DFT results

Q: What does PBE0-D3(BJ) give for the gas-phase reaction Si(OMe)3(OiPr) → Si(OH)(OMe)3 + propene (remark: not checked against measurements)?
A: The activation enthalpy at 298 K (one step) is 241.5 kJ/mol and the activation entropy at 298 K and 1 bar (one step) is 4 J/(mol K).

Q: What does ωB97M-V//PBE0-D3(BJ) give for the gas-phase reaction Ta(OEt)5 + H2O → Ta(OH)(OEt)4 + EtOH (remark: not checked against measurements; the saddle lies below the separated products; the reactants first form a complex; the barrier from the reactants' complex may be much higher)?
A: The activation enthalpy at 298 K (one step, from separated reactants) is -17.9 kJ/mol, the Gibbs energy of activation at 298 K and 1 bar (one step, from separated reactants) is 33 kJ/mol, the Gibbs energy of activation at 500 K and 1 bar (one step, from separated reactants) is 66 kJ/mol and the Gibbs energy of activation at 700 K and 1 bar (one step, from separated reactants) is 99 kJ/mol.

Task: estimate the ωB97M-V//PBE0-D3(BJ) result for the gas-phase reaction SeH(hmds) → Se + SiMe3(NHSiMe3) (hmds: bis(trimethylsilyl)amido) (remark: not checked against measurements; the products need a change of spin).
Answer: activation enthalpy at 298 K (one step) 143.7 kJ/mol, Gibbs energy of activation at 298 K and 1 bar (one step) 145 kJ/mol, Gibbs energy of activation at 500 K and 1 bar (one step) 147 kJ/mol and Gibbs energy of activation at 700 K and 1 bar (one step) 149 kJ/mol

Q: What does r2SCAN-D4//ωB97X-D3(BJ) give for the insertion channel of the gas-phase SiH₂ + Ta(CH₃)₃Cl₂ reaction leading to Ta(SiH₂CH₃)(CH₃)₂Cl₂ (remark: the same calculation in ωB97M-V missed its lab check on activation energies; a lower saddle may exist)?
A: The activation enthalpy at 298 K (from separated reactants, singlet path) is 8.2 kJ/mol.

Q: What does r2SCAN-D4//ωB97X-D3(BJ) give for the gas-phase reaction CH3C(O)OH + Si(OCH3)(OSiH3)3 → CH3OH + Si(OSiH3)3(OC(O)(CH3)) (second reactant: a molecular model of a methoxy group; surface modeled: silica) (remark: not checked against measurements)?
A: The activation enthalpy at 298 K (from separated reactants, singlet path) is 13.5 kJ/mol.

Task: estimate the r2SCAN-D4//PBE0-D3(BJ) result for the gas-phase reaction BCl2(OtBu) → BCl2(OH) + Me2C=CH2 (remark: not checked against measurements).
Answer: activation enthalpy at 298 K (one step) 170.3 kJ/mol

Task: estimate the PBE0-D3(BJ) result for the gas-phase reaction ZnCl(NMe2) → ZnHCl + MeN=CH2 (remark: not checked against measurements).
Answer: activation enthalpy at 298 K (one step) 178.4 kJ/mol and activation entropy at 298 K and 1 bar (one step) 0 J/(mol K)

Task: estimate the ωB97M-V//PBE0-D3(BJ) result for the gas-phase reaction SiH3(OMe) → SiH2 + MeOH (remark: not checked against measurements).
Answer: activation enthalpy at 298 K (one step) 315.5 kJ/mol, Gibbs energy of activation at 298 K and 1 bar (one step) 315 kJ/mol, Gibbs energy of activation at 500 K and 1 bar (one step) 314 kJ/mol and Gibbs energy of activation at 700 K and 1 bar (one step) 312 kJ/mol